NbO4Y(010) surface [P2/c, No. 13], 10.8 Å thick layer; r²SCAN; E_vac − E_VBM: 7.33 eV
LaO6Sn2 [I-42m, No. 121]; MACE-MPA-0 (machine-learned potential); frequency of the highest optical mode at Γ in the computed cell: 683.4 cm^-1
Mg8Pd2Sn3 [Cmmm, No. 65], Va_Mg⁰ (7-fold site), periodic cell with 26 atoms; r²SCAN; maximum host-atom displacement Δr_max: 0.714 Å
MgRa2Sb2 [Ibam, No. 72], Sn_Sb, 1 of 12 replaced; r2SCAN+rVV10 (remark: doubtful); calculated largest energy gap near the Fermi level: 0.416 eV
Bi4Sb2Se4Te5 [Cm, No. 8], ultrathin sheet, 2-layer; HSE06+D3 (remark: doubtful); electron affinity χ: 4.52 eV
GaPdSc [P-6m2, No. 187], Sc_Ga⁰, periodic cell with 36 atoms; r²SCAN; electronic density of states near the Fermi level (within about 0.4 eV): 0.572 states/eV per atom
SrRhCoSi2 [I-4m2], Ni substituting for Si, 1 in 10; GGA-PBEsol; electronic density of states near the Fermi level (within about 0.4 eV): 0.542 states/eV per atom
ordered ZrTe0.5Se0.5 [Amm2, No. 38]; HISS+SOC; electronic density of states near the Fermi level (within about 0.4 eV): 0.297 states/eV per atom; ΔE_mix vs. P63/mmc ZrTe and P63/mmc ZrSe: 44.07 meV/atom
Pd5In6 [C2/m], neutral Pd vacancy (site 2 of 3), 33-atom cell, Pd-rich; r2SCAN+D3(BJ)-ATM; E_form: 1.17 eV
Ga3LaPt(100) surface [I4mm, No. 107], 10.8 Å thick layer; GGA-PBEsol; electron work function: 4.09 eV
L12 Ni3Si, In_Ni, 1 of 24 replaced; HSE; electronic density of states near the Fermi level (within about 0.4 eV): 0.281 states/eV per atom
CsCuF3 [I4/mcm]; HSE03; average volume per atom: 17.4 Å^3/atom
HfSb2 [P4/nmm, No. 129]; HSE (remark: doubtful); electronic density of states near the Fermi level (within about 0.4 eV): 0.301 states/eV per atom
hexagonal O3Y2 [P-3m1, No. 164]; HSE; lattice parameter a: 3.645 Å; cell length c: 5.844 Å; density: 5.576 g/cm^3; mean NN distance: 2.264 Å; closest atom–atom distance: 2.190 Å [experimental value: O3Y2 (bcc, Ia-3): density 5.03 g/cm³]
Ag2BaGa4Pd(10-10) surface [R-3m, No. 166], 6.3 Å thick layer; LDA (remark: doubtful: it includes the strain energy of another functional's geometry); surface energy σ: 1.08 J/m2
ordered Cd0.5Zn0.5Te [R3m, No. 160], Cu_Zn, 1 of 7 replaced; OFR2 (remark: doubtful: it includes the strain energy of another functional's geometry); substitution energy: 1.21 eV